## methylated a-SiO2 slab modeling SiOCH, bearing 2.8 Si-CH3 groups and 1.4 OH groups per nm², reaction O-H* + Ru(dmbd)(CO)3 → O-Ru(CO)3(dmbd·H)* (Ru(dmbd)(CO)3 = tricarbonyl(2,3-dimethylbutadiene)ruthenium), 1.45 nm² cell
ωB97M-V//r2SCAN+rVV10 results
remark: r2SCAN+rVV10 missed its lab check on barriers; a lower path may exist; one patch of a glass that a learned potential made; the slab may have a lower form
activation barrier relative to the adsorbed state: 1.23 eV
ΔE‡ relative to the separated reactants: 0.50 eV